Calculated properties

crystal	space group	case	method	remark	result
NaIrGe2As	I4mm	-	DFT-r2SCAN	-	shear modulus G 22.4 GPa; Young's modulus E 61.9 GPa
Ca2Zr3O8	C2/m, monoclinic	-	Boltzmann equation in the hybrid HSE06	-	relative coherence contribution to the lattice thermal conductivity at 300 K (BTE, HSE06) 6.25 %; ratio of κ_L along the most conductive direction to that along the least conductive at 300 K (Boltzmann transport, HSE06) 1.67; κ_L along the lowest-κ_L direction (HSE06, 300 K) 4.45 W/(m·K); mean relative phonon linewidth at 300 K (BTE, HSE06) 2.08 %; direction-averaged lattice thermal conductivity κ_lat at 300 K from the HSE06 phonon BTE 6.22 W/(m·K)
fluorite-type radium difluoride	-	-	r2SCAN+rVV10	-	heat of formation -4.11 eV per atom
(102) TaW7 surface	P4/mmm, tetragonal	-	DFT-r2SCAN	-	E_surf 3.72 J/m²
NiAs-type scandium monotelluride	-	wavelength: 633, thickness: 10	DFT-r2SCAN	-	smallest principal value of ħω_p 2.66 eV; E_p,mid/E_p,max of the three principal plasma energies 0.68; photon-energy span of the optically clear window above the lowest-lying plasmon mode 0.00 eV; power reflection coefficient at 633 nm 25 %; negative of the ratio of the real to the imaginary part of the permittivity at 633 nm 0.00; CIELAB L* 53
TbHoFe4	F-43m, cubic	-	r2SCAN+DMFT at 600 K with a fixed double counting	4f levels left out	DMFT-calculated visible light transmission (VLT) through a 10 nm metal layer 22 %; energy gap of the paramagnetic phase in the DMFT optical-response calculation 0.0 eV; ∫σ_DMFT(ω)dω/∫σ_band(ω)dω for ħω below 0.5 eV 103 %; α_DMFT(λ = 5000 nm) 28.0 per μm; reflectivity at 5000 nm (DMFT) 84 %; solar absorptance α_s of a planar surface (DMFT) 36 %
IrSb2	P21/c	-	r2SCAN+rVV10	-	net spin moment 0.00 μ_B/atom
Mg2NF	I4_1/amd, tetragonal	-	DFT-HSE06	-	calculated direct gap E_g^dir 3.67 eV
YSbSe3	Pnma, orthorhombic	-	r2SCAN+rVV10	-	frequency of the lowest-lying optic mode at the zone centre 25 cm-1; highest phonon frequency at Γ with the non-analytical term correction 228 cm-1; mean infrared-active phonon frequency 70 cm-1
NbVSi4	P2, monoclinic	-	DFT-r2SCAN	-	calculated bandgap energy 0.00 eV
ordered Mg0.8Cd0.2Se	R3m, rhombohedral	-	r2SCAN+rVV10	-	a-axis lattice thermal conductivity at 300 K (r2SCAN, phonon BTE) 10.22 W/(m·K); r2SCAN lattice thermal conductivity κ_L in the b direction at 300 K from the phonon Boltzmann equation 10.22 W/(m·K); lattice thermal conductivity along the c axis at 300 K (BTE, r2SCAN) 4.42 W/(m·K); phonon mean free path at 50% cumulative lattice thermal conductivity at 300 K (BTE, r2SCAN) 47.6 nm; lattice contribution to the thermal conductivity at 300 K (directional average, single isotope per element, r2SCAN + BTE) 8.78 W/(m·K); fractional four-phonon contribution to the inverse lifetime of heat-carrying phonons at 300 K from Boltzmann transport theory at the r2SCAN level 18.7 %
Er2ZnGe3	Pnma, orthorhombic	-	DFT-r2SCAN	-	mass density 8.43 g/cm3; decomposition energy ΔE_d (compound minus competing phases) 2 meV atom⁻¹; DOS at the Fermi level 0.17 per eV per atom
LaGaSe2	R-3m, rhombohedral	-	DFT-HSE06	-	calculated bandgap energy 1.54 eV
Ni2Pt7	P-31m, trigonal	-	DFT-r2SCAN	-	cell volume per atom 14.6 Å3/atom
zirconium(II) iodide	R3m, rhombohedral	-	strained cells' stresses (r2SCAN+rVV10)	-	P-wave modulus M as provided to AMSET 56 GPa
Fe6CoGe	P4/mmm, tetragonal	-	r2SCAN, from the optical spectrum	-	free-carrier plasma energy 5.39 eV
(21-31) Sc3IrO6 surface	R-3, rhombohedral	-	DFT-r2SCAN	may be polar	E_surf 1.58 J/m²
K6ZnBi5	Pmmn	-	r2SCAN+rVV10	-	α_V/3 at 300 K (r2SCAN, full QHA) 30.5 ppm/°C; r²SCAN fraction of the positive part of CTE(300 K) compensated by modes with γ_i < 0 1 %; (∂T/∂P)_S at 300 K (r2SCAN+vdW) 22.89 K/GPa
Bi8Se3	R-3m, rhombohedral	-	r2SCAN+D4	-	heat of formation -0.19 eV per atom
MoNi8	I4/mmm, tetragonal	-	DFT-PBEsol	-	heat of formation -0.06 eV per atom
MgBeSn2Sb4	I-4	-	r2SCAN+rVV10	-	shear modulus G 24 GPa; Young's modulus E 62 GPa
K4MnBr6	R-3c, rhombohedral	-	DFT-HSE06	-	calculated bandgap energy 4.69 eV
Y6GaSi2	P-62m, hexagonal	-	Meep, on r2SCAN	-	wire grid polarizer contrast ratio at 193 nm 18.3 dB; wire grid polarizer transmission (193 nm) 28 %
Cu2InAlSe3S	P1, triclinic	-	DFT-HSE06	-	calculated direct gap E_g^dir 1.60 eV
KPrSiSe4	P21	-	DFT-r2SCAN	-	incompressibility 21 GPa
(001) Hf5Ge3 surface	I4/mcm, tetragonal	-	DFT-r2SCAN	-	E_surf 1.79 J/m²
Mg2CoV2O8	Cmce, orthorhombic	-	HSE06, on the structure from r2SCAN+U, of the electrons alone, at long wavelengths	-	birefringence Δn 0.098; n 1.966
Sc3Ir2	P-3m1	-	r2SCAN+rVV10, from the Fermi surface	-	average unscreened plasma frequency 3.81 eV
Nb2ReB2	P4/mbm, tetragonal	-	the Boltzmann equation for a metal (r2SCAN, scaled by Ziman's formula, with PBEsol's spin-orbit correction)	-	phonon-limited resistivity at 77 K from the Ziman formula (r2SCAN, including any spin-orbit correction) 2.10 μΩ·cm
Zr5Sb3O	P6_3/mcm, hexagonal	-	DFT-PBEsol	-	mass density 8.11 g/cm3; decomposition energy ΔE_d (compound minus competing phases) 56 meV atom⁻¹; DOS at the Fermi level 0.43 per eV per atom
Ca5Sb3	P6_3/mcm, hexagonal	-	DFT-r2SCAN	-	heat of formation -1.18 eV per atom
YNb6Sn6	P6/mmm	-	Meep, on r2SCAN	-	wire grid polarizer contrast ratio at 248 nm 34.4 dB; wire grid polarizer transmission (248 nm) 46 %